Simulation summary

orthorhombic lanthanum germanide La$_5$Ge$_6$ in #65, interstitial germanium (Ge$_{\mathrm{i}}$) diffusion, path: the easiest that leads in all three directions by r2SCAN on a learned potential's paths → migration barrier E$_m$ for 3D percolation 1.89 eV
orthorhombic intermetallic Y$_6$GaAl$_2$ in #71, (011) surface, Ga termination above YAl by r²SCAN → WF 3.84 eV
orthorhombic zinc tin oxide ZnSn$_2$O$_5$ in #63, Zn$_{\mathrm{Sn}}$, at the defect's most favorable μ limit by r2SCAN with HSE06 band edges (remark: further charges may be stable) → formation energy with the Fermi level at midgap 2.21 eV
C15 LaPt2 in Fd-3m, (110) surface, ending in half a plane of LaPt over Pt by r²SCAN → WF 2.93 eV
diamond cubic Si in Fd-3m, interstitial Na by HSE → total magnetization for charge state q = +1 0 μB
Mn11Pd21 in P4/mmm, (001) surface, ending in 4 Pd over 4 Pd and Mn6Pd2 by r²SCAN → WF 4.79 eV
baddeleyite (zirconia), nearest-neighbor Al$_{\mathrm{Zr}}$–Ge$_{\mathrm{Zr}}$ pair by PBE0 (remark: the host may rearrange around Al_Zr–Ge_Zr(+1); the host may rearrange around Al_Zr–Ge_Zr(+2)) → ε(2+/1+) − E$_v$ 0.77 eV
B2S2O9 in C2, (001) surface, ending in O over SO, from the bulk band edges by r2SCAN+rVV10 → ionization energy 9.87 eV